Relaxed structures from a DFT study of an adlayer of CO on Al-terminated Ni2Al3(10-11)

They can include metastable forms and reference structures, such as a clean host or a free molecule. Learned potentials proposed many of the starting structures, and made any amorphous part.

A slab (Al60C19Ni30O19), relaxed in rev-vdW-DF2 with the first 50 atoms held:
128
Lattice="11.7163 0 0 -5.5533 10.3166 0 0 0 27.5" pbc="T T F"
Al 5.361 1.13 6
Al 1.908 3.193 6
Al -1.546 5.256 6
Al 6.716 7.32 6
Al 3.262 9.383 6
Al 2.685 0.572 6.107
Al 8.154 1.882 6.054
Al -0.769 2.635 6.107
Al 4.7 3.946 6.054
Al 7.493 4.698 6.107
Al 1.246 6.009 6.054
Al 4.039 6.762 6.107
Al -2.208 8.072 6.054
Al 0.585 8.825 6.107
Al 6.055 10.136 6.054
Ni 9.837 0.777 7.418
Ni 6.383 2.841 7.418
Ni 2.929 4.904 7.418
Ni -0.524 6.967 7.418
Ni -3.978 9.031 7.418
Ni 7.162 0.221 7.528
Ni 3.708 2.284 7.528
Ni 0.254 4.348 7.528
Ni -3.2 6.411 7.528
Ni 5.063 8.474 7.528
Al 2.598 0.427 8.839
Al -0.856 2.49 8.839
Al 7.407 4.553 8.839
Al 3.953 6.617 8.839
Al 0.499 8.68 8.839
Al 5.391 1.179 8.892
Al 8.184 1.932 8.946
Al 1.937 3.243 8.892
Al 4.73 3.995 8.946
Al -1.517 5.306 8.892
Al 1.276 6.059 8.946
Al 6.746 7.369 8.892
Al -2.178 8.122 8.946
Al 3.292 9.433 8.892
Al 6.085 10.185 8.946
Ni 7.074 0.074 10.257
Ni 3.62 2.138 10.257
Ni 0.166 4.201 10.257
Ni -3.287 6.264 10.257
Ni 4.975 8.328 10.257
Ni 0.945 1.582 10.366
Ni 9.207 3.645 10.366
Ni 5.753 5.708 10.366
Ni 2.299 7.771 10.366
Ni -1.155 9.835 10.366
Al 8.081 1.791 11.645
Al 2.599 0.465 11.73
Al 5.411 1.229 11.74
Al -0.845 2.478 11.689
Al 4.608 3.824 11.698
Al 7.41 4.565 11.68
Al 1.217 5.929 11.699
Al 6.812 7.45 11.682
Al -2.242 7.966 11.698
Al 3.317 9.516 11.669
Al 5.993 10.036 11.711
Al 1.957 3.306 11.754
Al -1.463 5.37 11.843
Al 3.987 6.689 11.756
Al 0.57 8.706 11.771
Ni 9.105 3.516 12.976
Ni 5.678 5.522 12.998
Ni -1.241 9.675 12.991
Ni 9.828 0.874 13.181
Ni 0.828 1.408 13.168
Ni 6.39 2.877 13.185
Ni 2.251 7.57 13.219
Ni 3.023 5.001 13.284
Ni -3.864 9.156 13.277
Ni -0.41 7.135 13.425
Al 3.66 9.134 14.18
Al 6.67 7.389 14.283
Al 2.026 3.11 14.435
Al 5.316 1.313 14.633
Al 7.977 1.901 14.571
Al -0.726 2.56 14.554
Al 7.576 4.504 14.583
Al 1.297 5.852 14.614
Al -2.367 8.035 14.819
C -0.588 9.646 14.761
Al 6.127 10.126 14.835
Al 2.68 0.351 14.907
Al 4.6 3.908 14.931
C 9.577 3.9 14.889
C 5.774 5.504 14.909
Al 4.064 6.605 14.982
Al 1.154 8.768 15.038
Al -1.293 5.649 15.086
C 9.511 0.695 15.189
C 5.165 8.316 15.178
C 3.537 2.086 15.345
O 7.108 6.021 15.489
C 8.394 0.038 15.734
O 8.444 3.334 15.737
O -1.657 9.457 15.779
O 10.639 1.188 15.857
C 1.038 3.299 16.226
O 5.822 8.985 16.245
C 1.567 5.954 16.596
C 5.924 1.498 16.817
O 3.555 2.335 16.786
C -3.354 7.772 16.887
C 1.741 0.365 16.951
C 4.152 3.648 16.954
O 2.7 9.977 17.027
C -1.216 5.704 17.111
C 4.271 6.747 17.12
C 1.564 8.957 17.06
O 0.654 3.237 17.318
O 1.653 5.843 17.74
O 6.313 1.539 17.882
O 1.412 0.39 18.035
O -3.551 7.569 17.99
O 4.206 4.116 18.054
O 4.782 7.141 18.053
O 1.164 8.645 18.133
O -1.271 5.612 18.248
C 7.182 4.611 18.717
C 9.721 1.935 18.802
O 10.336 1.181 19.384
O 7.144 4.465 19.84
C 3.095 8.617 20.602
O 2.65 9.509 21.142
